Simulation summary

PBEsol predicts that MoIr2 (space group P6/mmm) has a DOS within ~0.2 eV of EF of 0.917 states/eV per atom and a mean Fermi velocity ⟨vF⟩ of 5.343 10⁵ m/s. DD-r²SCANH gives alpha-CF4 (space group C2/c) (at 3 GPa) a calculated band-gap energy of 17.39 eV. LDA predicts that SrCaCu2As2 (space group P-3m1) has a DOS within ~0.2 eV of EF of 0.124 states/eV per atom. PBEsol predicts that Cd5S4Te (space group I-4) has a cell volume per atom of 26.4 Å³/atom. r²SCAN+D3(BJ) gives SnPtS2Te2 (space group P2/m) a calculated lowest direct bandgap of 0.487 eV. PBEsol predicts that MgRuGa (space group Cmcm) has a calculated band-gap energy of 0.00 eV. PBEsol predicts that cubic vanadium(III) nitride has a DOS within ~0.2 eV of EF of 0.825 states/eV per atom and a mean Fermi velocity ⟨vF⟩ of 4.461 10⁵ m/s. LDA predicts that AlBr2I (space group C2/m) (remark: doubtful: it includes the strain energy of another functional's geometry) has a heat of formation of -1.31 eV/atom. r2SCAN predicts that BaRuGa6 (space group P4/mmm) has a heat of formation of -0.35 eV/atom. LDA gives RhPtNiGa (space group F-43m) (+1.5% biaxial strain in the (110) plane) an orbital contribution to the magnetic moment of the most magnetic element of 0.040 μB, a strain energy of 6.373 meV atom⁻¹ and a direction-averaged in-plane stress σip (positive for tension) of 5.096 GPa. PBE0-1/3 gives Ca4Sn2S3O5 (space group Pm) (-1% biaxial strain in the (001) plane) a calculated lowest direct bandgap of 3.225 eV. r²SCAN+SOC gives SrCuSb (space group P63/mmc) a cell volume per atom of 26.1 Å³/atom.